Simulation summary

* In at an Ti site in a-Ti₄₂C₁₇N₄₁, average over sites: RPBE on r²SCAN geometries (remark: not checked against measurements; a learned potential made the glass; some hops end in hardly any well; sites were chosen for an easy hop of the host's atom) energy barrier for hopping into an adjacent Ti vacancy 0.40 eV
* clean Ru(0001) compared with amorphous Ta₂O₅ with an OH density of 4.7 nm⁻², initial uptake of bis(ethylcyclopentadienyl)ruthenium after the inhibitor aniline (100 Pa; a layer with a one-molecule gap in each cell wherever it stays), under 10 Pa of precursor: transition-state theory on optB88-vdW//r²SCAN+rVV10 (no better than guessing on published processes) (remark: r2SCAN+rVV10 missed its lab check on sticking probabilities; first steps on ideal surfaces, not a film's selectivity; one patch of a glass that a learned potential made; the limits are for a further step that takes 1 s or no time; the slab has a lower form; this approach missed its lab check on selectivity; uptake on Ru(0001) may be too high; uptake on Ta2O5 is rough) lower bound on the uptake rate on Ru(0001) relative to that on Ta₂O₅ at 150 °C, as log10 0.0, maximum log10 ratio of uptake rates, Ru(0001) over Ta₂O₅, at 150 °C (upper bound) 6.9